Simulation summary

At the r2SCAN+rVV10 level, BMe3 adsorbed on bare NiAl(110) (1.08 intact molecules per nm²) shows a min. nonbonded d(H···Ni), H in adsorbate, Ni in surface of 2.91 Å.